Computed values

At the rev-vdW-DF2 level, an HEtCp molecule adsorbed on the (10-11) surface of ruthenium (EtCpH: 1-ethylcyclopentadiene) shows a minimum adsorbate–surface C–Ru distance of 2.13 Å, a minimum adsorbate–surface H–Ru distance of 1.98 Å, a longest C–C bond in the adsorbed species of 1.53 Å and a length of the C–H bond in the adsorbed state of 1.15 Å.